| formula | symmetry | functional | remark | energy of mixing from BaMoO4 and SrMoO4 in the P21/m structure [meV/atom] |
|---|---|---|---|---|
| BaSrMo2O8 | #6 | r²SCAN+rVV10 | doubtful: it includes the strain energy of another functional's geometry | 11.54 |